Relaxed structures from a DFT study of As on Se's site at the Se core of the 30° Shockley partial in ZnSe (F-43m)

They can include metastable forms and reference structures, such as a clean host or a free molecule. Learned potentials proposed many of the starting structures, and made any amorphous part.

The defect in the dipole's cell (AsSe287Zn288, charge -1), relaxed in r2SCAN:
576
Lattice="21.4935 -19.6491 0.9503 20.2659 19.6491 -1.1305 0 0 16.0278" pbc="T T T"
Se 11.007 9.376 -0.538
Zn 27.232 10.268 -0.52
Se 27.237 12.674 -0.479
Se 15.693 6.118 -0.379
Zn 24.954 6.977 -0.41
Se 17.989 9.388 -0.378
Se 24.931 9.407 -0.428
Zn 13.329 10.177 -0.439
Zn 20.304 10.213 -0.375
Se 13.354 12.656 -0.435
Se 20.314 12.665 -0.353
Zn 15.686 13.458 -0.363
Zn 22.638 13.504 -0.385
Zn 22.721 3.688 -0.267
Se 22.663 6.131 -0.349
Zn 18.002 6.929 -0.345
Se 22.666 15.95 -0.316
Zn 18.076 16.756 -0.27
Se 25.25 -0.424 -0.067
Zn 20.609 0.407 -0.083
Zn 27.491 0.467 -0.091
Zn 13.685 0.395 -0.033
Se 16.169 -3.69 0.146
Se 23.122 -3.682 0.095
Zn 18.447 -2.867 0.085
Zn 25.427 -2.882 0.123
Se 27.865 -6.95 0.25
Se 30.203 -3.63 0.232
Se 13.913 -6.962 0.329
Zn 30.186 -6.136 0.325
Zn 11.445 -2.889 0.291
Zn 9.294 -6.057 0.551
As 9.264 -3.724 0.623
Zn 32.555 -2.918 0.573
Se 37.228 -3.724 0.66
Zn 4.747 -2.864 0.75
Se 39.685 -0.43 0.805
Se 4.81 -0.403 0.851
Se 32.767 -0.421 0.852
Zn 37.412 0.414 0.855
Zn 9.355 0.24 1.028
Zn 2.552 0.422 0.951
Se 37.579 2.862 1.057
Zn 5.123 3.677 1.194
Zn 33.083 3.796 1.202
Se 33.068 6.206 1.27
Zn 30.742 0.67 1.404
Se 9.815 2.755 1.364
Zn 7.521 6.892 1.399
Se 30.754 3.033 1.453
Se 12.165 6.045 1.534
Zn 28.412 7.038 1.46
Se 28.409 9.451 1.469
Zn 26.1 13.537 1.519
Zn 12.16 3.526 1.584
Se 26.132 6.159 1.59
Zn 14.476 6.88 1.611
Se 14.492 9.361 1.572
Se 21.467 9.398 1.627
Zn 16.812 10.181 1.623
Zn 23.776 10.241 1.581
Se 16.837 12.647 1.64
Se 23.778 12.677 1.61
Se 16.958 2.852 1.724
Se 23.9 2.858 1.746
Zn 19.249 3.67 1.746
Zn 26.16 3.729 1.663
Se 19.188 6.124 1.665
Zn 21.489 6.951 1.653
Zn 19.164 13.475 1.655
Se 19.207 15.932 1.725
Zn 21.543 16.773 1.698
Se 21.79 -0.419 1.936
Se 28.71 -0.41 1.938
Zn 17.144 0.398 1.916
Zn 24.065 0.416 1.919
Se 14.886 -0.427 1.969
Se 24.25 -16.766 2.106
Zn 19.641 -15.946 2.133
Se 19.635 -3.682 2.098
Se 26.641 -3.676 2.148
Zn 14.975 -2.875 2.147
Zn 21.928 -2.871 2.086
Se 19.702 -13.494 2.207
Se 26.659 -13.498 2.225
Zn 22.028 -12.673 2.189
Se 22.042 -10.215 2.211
Zn 17.411 -9.386 2.248
Zn 24.364 -9.41 2.227
Se 17.384 -6.947 2.228
Se 24.355 -6.944 2.192
Zn 26.674 -6.153 2.237
Zn 19.685 -6.131 2.18
Zn 28.961 -2.897 2.192
Zn 15.123 -12.637 2.291
Se 29.018 -10.262 2.317
Se 15.103 -10.21 2.326
Se 31.352 -6.956 2.348
Zn 12.731 -6.12 2.338
Se 12.726 -3.713 2.284
Zn 31.338 -9.45 2.401
Zn 10.465 -9.385 2.488
Se 10.449 -6.986 2.53
Zn 33.688 -6.187 2.513
Zn 8.198 -2.82 2.543
Se 33.732 -3.703 2.579
Se 5.835 -3.692 2.748
Zn 36.087 -2.907 2.666
Se 36.231 -0.439 2.844
Zn 40.861 0.416 2.817
Se 1.376 -0.414 2.945
Zn 6.022 0.359 2.863
Zn 33.991 0.461 2.878
Se 8.227 -0.445 3.003
Zn 36.477 3.717 3.073
Se 6.256 2.846 3.197
Se 34.15 2.885 3.184
Zn 31.914 7.024 3.294
Zn 8.662 3.49 3.374
Se 8.67 6.032 3.405
Zn 29.554 3.83 3.473
Se 29.592 6.233 3.45
Zn 10.985 6.867 3.514
Se 11.002 9.365 3.467
Zn 27.246 10.278 3.481
Se 27.242 12.697 3.518
Se 13.431 2.796 3.628
Se 15.687 6.104 3.624
Zn 24.958 6.986 3.596
Se 17.986 9.382 3.629
Se 24.942 9.419 3.578
Zn 13.325 10.171 3.566
Zn 20.301 10.21 3.631
Se 13.352 12.651 3.571
Zn 15.684 13.456 3.643
Zn 22.635 13.501 3.619
Se 27.336 2.889 3.672
Zn 15.72 3.634 3.699
Zn 22.724 3.691 3.741
Se 22.667 6.136 3.659
Zn 17.996 6.921 3.659
Se 20.312 12.662 3.654
Se 22.656 15.947 3.696
Zn 18.074 16.756 3.735
Se 20.442 2.856 3.763
Se 11.445 -0.519 3.851
Se 18.331 -0.417 3.938
Se 25.251 -0.425 3.94
Zn 20.606 0.408 3.924
Zn 27.492 0.467 3.916
Zn 13.649 0.314 3.973
Se 20.767 -16.778 4.128
Zn 23.108 -15.951 4.112
Se 23.124 -3.683 4.103
Zn 18.451 -2.865 4.095
Zn 25.429 -2.883 4.131
Se 23.172 -13.489 4.189
Zn 18.566 -12.663 4.219
Zn 25.507 -12.686 4.222
Se 18.568 -10.217 4.246
Se 25.528 -10.214 4.237
Zn 20.882 -9.4 4.215
Se 20.864 -6.947 4.186
Zn 16.208 -6.125 4.235
Zn 23.173 -6.142 4.188
Se 16.172 -3.687 4.158
Se 30.203 -3.629 4.24
Se 16.247 -13.493 4.282
Zn 13.942 -9.385 4.341
Zn 27.859 -9.428 4.302
Se 13.918 -6.963 4.332
Se 27.863 -6.943 4.256
Zn 30.186 -6.135 4.332
Zn 11.556 -2.863 4.305
Se 11.633 -10.212 4.473
Zn 9.301 -6.112 4.534
Se 9.263 -3.71 4.617
Zn 32.554 -2.918 4.58
Se 37.227 -3.725 4.666
Zn 4.725 -2.859 4.749
Se 39.685 -0.43 4.809
Se 4.799 -0.403 4.877
Se 32.767 -0.421 4.86
Zn 37.412 0.414 4.86
Zn 2.541 0.424 4.964
Se 37.58 2.861 5.064
Zn 5.112 3.678 5.184
Zn 33.084 3.794 5.21
Se 33.07 6.204 5.279
Zn 30.743 0.67 5.412
Se 9.894 2.765 5.434
Zn 7.513 6.904 5.373
Se 30.754 3.033 5.46
Se 12.182 6.084 5.539
Zn 28.414 7.041 5.466
Se 28.41 9.458 5.475
Zn 26.103 13.524 5.532
Zn 12.201 3.595 5.583
Se 26.134 6.163 5.596
Zn 14.496 6.896 5.615
Se 14.498 9.372 5.578
Se 21.469 9.399 5.633
Zn 16.817 10.186 5.629
Zn 23.779 10.241 5.587
Se 16.838 12.65 5.647
Se 23.781 12.68 5.616
Zn 10.259 0.265 5.747
Se 16.95 2.85 5.726
Zn 26.161 3.732 5.67
Se 19.185 6.124 5.671
Zn 21.488 6.952 5.66
Zn 19.164 13.476 5.662
Se 19.201 15.933 5.732
Zn 21.533 16.776 5.707
Se 23.902 2.86 5.753
Zn 19.243 3.669 5.751
Se 21.791 -0.418 5.942
Se 28.71 -0.409 5.946
Zn 17.144 0.398 5.928
Zn 24.066 0.417 5.925
Se 14.884 -0.433 5.989
Se 24.242 -16.766 6.114
Zn 19.643 -15.946 6.139
Se 19.638 -3.683 6.106
Zn 21.931 -2.87 6.094
Se 19.702 -13.494 6.214
Se 26.655 -13.498 6.227
Zn 22.029 -12.674 6.197
Se 22.043 -10.215 6.219
Zn 24.365 -9.411 6.236
Se 17.388 -6.949 6.234
Se 24.356 -6.945 6.201
Zn 26.675 -6.154 6.247
Zn 19.688 -6.132 6.187
Se 26.641 -3.677 6.156
Zn 14.979 -2.875 6.156
Zn 28.961 -2.897 6.2
Zn 15.125 -12.639 6.298
Se 29.016 -10.255 6.315
Se 15.106 -10.212 6.333
Zn 17.415 -9.388 6.255
Zn 12.752 -6.148 6.347
Se 12.718 -3.732 6.3
Zn 31.339 -9.454 6.406
Se 31.352 -6.958 6.355
Zn 10.464 -9.381 6.485
Se 10.447 -6.967 6.528
Zn 33.688 -6.188 6.519
Se 33.731 -3.704 6.585
Zn 8.174 -2.864 6.64
Se 5.84 -3.694 6.742
Zn 36.086 -2.908 6.672
Zn 40.851 0.418 6.825
Se 8.211 -0.439 6.909
Se 36.232 -0.44 6.85
Zn 5.98 0.437 6.869
Zn 33.991 0.459 6.885
Se 1.364 -0.413 6.954
Zn 36.478 3.717 7.08
Se 6.273 2.884 7.193
Se 34.152 2.883 7.191
Zn 31.913 7.031 7.298
Zn 8.673 3.613 7.367
Se 8.664 6.101 7.399
Zn 29.555 3.833 7.479
Se 29.592 6.237 7.456
Zn 10.999 6.877 7.529
Se 11.006 9.373 7.476
Zn 27.245 10.273 7.493
Se 27.239 12.695 7.531
Se 13.443 2.826 7.636
Se 15.689 6.11 7.634
Zn 24.959 6.985 7.603
Se 17.988 9.384 7.636
Se 24.941 9.419 7.585
Zn 13.328 10.174 7.575
Zn 20.304 10.211 7.639
Se 13.353 12.654 7.578
Zn 22.637 13.502 7.629
Se 27.336 2.892 7.679
Zn 15.742 3.644 7.713
Zn 22.723 3.691 7.747
Se 22.667 6.136 7.665
Zn 17.999 6.925 7.668
Se 20.314 12.664 7.66
Zn 15.685 13.457 7.651
Se 22.66 15.949 7.696
Zn 18.069 16.757 7.742
Se 20.44 2.856 7.768
Se 11.447 -0.469 7.928
Se 18.335 -0.419 7.945
Se 25.251 -0.423 7.947
Zn 20.61 0.408 7.931
Zn 27.492 0.469 7.923
Zn 13.687 0.38 7.979
Se 20.766 -16.776 8.136
Zn 23.108 -15.95 8.123
Se 23.125 -3.682 8.111
Zn 18.449 -2.867 8.099
Zn 25.429 -2.881 8.138
Se 23.173 -13.489 8.198
Zn 18.567 -12.664 8.226
Zn 25.512 -12.69 8.232
Se 25.529 -10.219 8.245
Zn 20.883 -9.4 8.222
Se 20.864 -6.947 8.194
Zn 16.214 -6.13 8.241
Zn 23.173 -6.141 8.195
Se 16.168 -3.693 8.162
Se 30.203 -3.63 8.246
Se 16.248 -13.493 8.289
Se 18.569 -10.218 8.254
Zn 13.944 -9.391 8.348
Zn 27.862 -9.438 8.313
Se 13.922 -6.968 8.344
Se 27.865 -6.95 8.264
Zn 30.185 -6.137 8.339
Zn 11.546 -2.871 8.299
Se 11.629 -10.201 8.473
Zn 9.299 -6.144 8.554
Se 9.273 -3.732 8.626
Zn 32.554 -2.919 8.587
Se 37.224 -3.725 8.673
Zn 4.728 -2.854 8.759
Se 39.683 -0.429 8.818
Se 4.801 -0.402 8.867
Se 32.767 -0.421 8.867
Zn 37.41 0.414 8.869
Zn 2.541 0.426 8.965
Zn 9.388 0.269 9.06
Se 37.579 2.861 9.072
Zn 5.127 3.67 9.208
Zn 33.084 3.795 9.215
Se 33.07 6.205 9.281
Zn 30.743 0.67 9.418
Se 9.817 2.76 9.378
Zn 7.519 6.89 9.413
Se 30.754 3.033 9.466
Se 12.165 6.042 9.548
Zn 28.414 7.043 9.474
Se 28.41 9.459 9.485
Zn 12.171 3.526 9.604
Se 26.134 6.164 9.603
Zn 14.477 6.878 9.625
Se 14.492 9.359 9.585
Se 21.468 9.398 9.64
Zn 16.811 10.179 9.636
Zn 23.778 10.237 9.598
Se 23.776 12.675 9.624
Zn 26.096 13.519 9.556
Se 16.956 2.849 9.737
Zn 26.161 3.733 9.677
Se 19.187 6.123 9.678
Zn 21.489 6.951 9.667
Se 16.836 12.646 9.653
Zn 19.162 13.474 9.669
Se 19.2 15.932 9.736
Zn 21.532 16.776 9.71
Se 23.901 2.86 9.759
Zn 19.248 3.669 9.759
Se 21.791 -0.418 9.95
Zn 17.143 0.396 9.93
Zn 24.065 0.417 9.932
Se 14.88 -0.428 9.985
Se 28.71 -0.409 9.952
Se 24.25 -16.766 10.121
Zn 19.641 -15.945 10.147
Se 19.636 -3.683 10.112
Zn 21.929 -2.87 10.1
Se 19.702 -13.494 10.222
Se 26.659 -13.504 10.238
Zn 22.027 -12.673 10.204
Se 22.042 -10.215 10.226
Zn 24.364 -9.41 10.242
Se 17.387 -6.948 10.244
Se 24.356 -6.944 10.207
Zn 19.688 -6.131 10.195
Se 26.642 -3.676 10.162
Zn 14.969 -2.873 10.153
Zn 28.962 -2.897 10.207
Zn 15.125 -12.639 10.305
Se 29.017 -10.263 10.33
Se 15.107 -10.212 10.341
Zn 17.415 -9.387 10.262
Zn 26.675 -6.153 10.252
Se 12.705 -3.715 10.3
Zn 31.337 -9.451 10.414
Se 31.352 -6.957 10.362
Zn 12.749 -6.131 10.35
Zn 10.465 -9.379 10.494
Se 10.449 -6.965 10.542
Zn 33.688 -6.187 10.527
Se 33.731 -3.703 10.593
Zn 8.142 -2.83 10.643
Se 5.823 -3.704 10.747
Zn 36.086 -2.907 10.681
Zn 40.856 0.417 10.831
Se 36.231 -0.439 10.858
Zn 6.015 0.361 10.88
Zn 33.99 0.461 10.892
Se 8.223 -0.465 10.989
Se 1.371 -0.413 10.959
Zn 36.476 3.718 11.088
Se 6.264 2.842 11.211
Se 34.15 2.885 11.198
Zn 31.914 7.026 11.302
Zn 8.67 3.494 11.401
Se 8.671 6.033 11.419
Zn 29.554 3.831 11.485
Se 29.592 6.234 11.462
Zn 10.986 6.869 11.529
Se 11.003 9.366 11.48
Zn 27.246 10.278 11.507
Se 27.242 12.697 11.544
Se 13.434 2.797 11.645
Se 15.688 6.104 11.638
Zn 24.958 6.985 11.612
Se 17.986 9.382 11.642
Se 24.941 9.419 11.594
Zn 13.326 10.171 11.579
Zn 20.301 10.21 11.646
Se 13.352 12.652 11.584
Zn 22.635 13.5 11.64
Se 27.336 2.89 11.685
Zn 15.723 3.635 11.715
Se 22.667 6.135 11.673
Zn 17.997 6.922 11.673
Se 20.311 12.662 11.667
Zn 15.684 13.457 11.657
Se 22.649 15.947 11.7
Se 20.442 2.856 11.776
Zn 22.724 3.691 11.754
Zn 18.074 16.756 11.75
Se 11.438 -0.511 11.87
Zn 20.605 0.408 11.937
Zn 27.492 0.467 11.929
Se 18.329 -0.416 11.951
Se 25.251 -0.424 11.953
Zn 13.645 0.314 11.996
Se 20.767 -16.777 12.142
Zn 23.108 -15.951 12.127
Se 23.123 -3.683 12.117
Zn 18.444 -2.865 12.104
Zn 25.428 -2.883 12.145
Se 23.171 -13.489 12.203
Zn 18.566 -12.663 12.234
Zn 25.507 -12.686 12.235
Zn 20.882 -9.4 12.23
Se 20.864 -6.947 12.202
Zn 16.206 -6.123 12.247
Zn 23.173 -6.142 12.203
Se 16.163 -3.685 12.162
Se 16.247 -13.492 12.297
Se 18.568 -10.217 12.261
Se 25.528 -10.215 12.25
Zn 27.859 -9.428 12.316
Se 13.915 -6.958 12.348
Se 27.864 -6.943 12.27
Zn 30.186 -6.135 12.346
Se 30.203 -3.629 12.254
Zn 13.941 -9.381 12.353
Zn 11.551 -2.85 12.353
Se 11.633 -10.209 12.474
Zn 9.302 -6.117 12.581
Se 9.264 -3.717 12.613
Zn 32.555 -2.918 12.595
Se 37.227 -3.725 12.68
Zn 4.715 -2.855 12.773
Se 39.685 -0.429 12.824
Se 4.8 -0.401 12.889
Se 32.767 -0.421 12.874
Zn 37.412 0.414 12.875
Zn 2.542 0.425 12.976
Se 37.58 2.861 13.079
Zn 5.114 3.678 13.2
Zn 33.082 3.796 13.223
Se 33.067 6.207 13.29
Zn 30.742 0.67 13.425
Zn 7.514 6.905 13.389
Se 9.903 2.773 13.451
Se 30.753 3.033 13.473
Zn 28.413 7.039 13.48
Se 28.41 9.452 13.493
Zn 12.206 3.605 13.601
Se 12.185 6.093 13.553
Se 26.133 6.159 13.61
Zn 14.5 6.901 13.63
Se 14.499 9.376 13.592
Se 21.467 9.398 13.647
Zn 16.819 10.188 13.643
Zn 23.776 10.242 13.605
Se 23.779 12.678 13.63
Zn 26.105 13.534 13.574
Se 16.953 2.853 13.741
Zn 26.16 3.729 13.684
Se 19.186 6.124 13.685
Zn 21.488 6.951 13.674
Se 16.839 12.652 13.66
Zn 19.165 13.477 13.676
Se 19.205 15.934 13.745
Zn 21.541 16.775 13.723
Zn 10.301 0.273 13.806
Se 23.901 2.858 13.766
Zn 19.245 3.67 13.765
Zn 17.144 0.401 13.942
Zn 24.064 0.415 13.938
Se 14.886 -0.428 14.005
Se 21.79 -0.419 13.955
Se 28.71 -0.409 13.959
Se 24.243 -16.765 14.127
Se 19.633 -3.682 14.116
Zn 21.927 -2.871 14.106
Zn 19.642 -15.945 14.154
Se 19.702 -13.494 14.229
Se 26.656 -13.497 14.238
Zn 22.029 -12.674 14.212
Se 22.043 -10.215 14.233
Zn 24.365 -9.411 14.25
Se 17.383 -6.946 14.248
Se 24.356 -6.945 14.215
Zn 19.684 -6.131 14.201
Se 26.641 -3.677 14.17
Zn 14.973 -2.873 14.168
Zn 28.961 -2.897 14.214
Zn 15.122 -12.635 14.312
Se 29.017 -10.254 14.328
Se 15.102 -10.208 14.347
Zn 17.41 -9.385 14.269
Zn 26.675 -6.154 14.261
Se 12.722 -3.717 14.322
Zn 31.34 -9.453 14.42
Se 31.353 -6.958 14.369
Zn 12.731 -6.13 14.363
Zn 10.465 -9.383 14.494
Se 10.448 -6.983 14.548
Zn 33.689 -6.187 14.534
Se 33.732 -3.703 14.6
Se 5.824 -3.69 14.741
Zn 8.201 -2.891 14.736
Zn 36.088 -2.908 14.687
Zn 40.856 0.417 14.839
Se 8.211 -0.424 14.891
Se 36.232 -0.439 14.865
Zn 5.992 0.447 14.884
Zn 33.991 0.461 14.899
Se 1.369 -0.413 14.968
Zn 36.477 3.719 15.094
Se 6.272 2.896 15.209
Se 34.15 2.885 15.204
Zn 31.912 7.031 15.313
Zn 8.678 3.613 15.386
Se 8.665 6.104 15.414
Zn 29.554 3.831 15.493
Se 29.591 6.233 15.47
Zn 10.999 6.881 15.544
Se 13.451 2.843 15.649
Se 27.335 2.889 15.693
Zn 15.748 3.653 15.728
Se 20.439 2.854 15.782
Se 11.458 -0.45 15.953
Se 18.335 -0.418 15.958
Se 20.767 -16.777 16.15
Zn 23.109 -15.95 16.137
Se 23.174 -13.489 16.211
Zn 18.565 -12.662 16.24
Zn 25.513 -12.69 16.244
Zn 20.88 -9.399 16.236
Se 20.862 -6.946 16.208
Zn 23.171 -6.141 16.209
Se 16.246 -13.491 16.303
Se 18.566 -10.216 16.267
Se 25.529 -10.218 16.258
Zn 27.863 -9.438 16.327
Zn 16.202 -6.127 16.255
Zn 13.936 -9.382 16.362
Se 11.627 -10.205 16.488
